Within MACE-MPA-0 (machine-learned potential), Cl6KMnNa (space group P312) is found to have a polycrystalline shear modulus in the Voigt-Reuss-Hill approximation of 3.86 GPa, a Hill Young's modulus EH of 10.01 GPa, an elastic modulus C11 of 17.76 GPa, an elastic modulus C12 of 8.82 GPa, an elastic modulus C13 of 3.90 GPa and an elastic modulus C33 of 9.98 GPa.
Ba3CrN3 (space group Cmcm) was studied in MACE-MPA-0 (machine-learned potential), where its polycrystalline shear modulus in the Voigt-Reuss-Hill approximation equals 19.48 GPa, its Hill Young's modulus EH equals 51.17 GPa, its isotropic Poisson ratio (VRH) equals 0.313, its aggregate compressional wave velocity VP equals 3.614 km s⁻¹, its S-wave velocity of the polycrystalline material equals 1.885 km s⁻¹ and its elastic-constant Debye temperature TD equals 224.5 K.
STe6Zn7 (space group I-4m2) was studied in PET-OMat-S (machine-learned potential), where its polycrystalline shear modulus in the Voigt-Reuss-Hill approximation equals 21.75 GPa, its Hill Young's modulus EH equals 56.14 GPa, its elastic modulus C11 equals 80.71 GPa, its elastic modulus C12 equals 19.96 GPa, its elastic modulus C13 equals 34.58 GPa and its elastic modulus C33 equals 62.86 GPa.
Within PET-OMat-S (machine-learned potential), CCo6Hf2 (space group Fm-3m) is found to have a polycrystalline shear modulus in the Voigt-Reuss-Hill approximation of 103.5 GPa, a Hill Young's modulus EH of 266.1 GPa, an elastic modulus C11 of 312.4 GPa, an elastic modulus C12 of 154.4 GPa, an elastic modulus C44 of 124.0 GPa and an isotropic Poisson ratio (VRH) of 0.286.